First-principles data

[r2SCAN] calcium magnesium titanium nitride (Ca4MgTi2N6) [C2/m]: net moment = 0.00 μB/atom
[PET-OMAD, harmonic (on a structure that the potential relaxed and DFT didn't)] KInGeTe4 [I222], element: In: lowest optical phonon at Γ (negative if imaginary) by a learned potential = 11 cm⁻¹, highest phonon at Γ without the LO shift by a learned potential = 225 cm⁻¹, lowest phonon among the waves that double the cell (negative if imaginary) by a learned potential = 13 cm⁻¹, most imaginary phonon (negative, or 0 if there is none) by a learned potential = 0 cm⁻¹, top of the phonon spectrum by a learned potential = 231 cm⁻¹, mean phonon frequency by a learned potential = 104 cm⁻¹
[HSE06] Na2ZrBr6 [P-31m]: calculated least direct gap = 3.87 eV
[r2SCAN+U] nickel manganese oxide (Ni3MnO4) [Pm-3m]: volume = 9.6 Å³/atom